{"formula": "tetragonal SrTiO₃(001) with SrO termination, initially bare, after uptake of 2.5 HBr/nm²", "case": "reaction HBr(g) → HBr(surface, split or whole), cell area 1.21 nm²", "xc": "RPBE//r2SCAN+rVV10", "remark": "not checked against measurements", "mean reaction energy (from zero up to this coverage) [eV]": -2.06, "mean reaction energy (from 0.8 per nm² up to this coverage) [eV]": -1.88}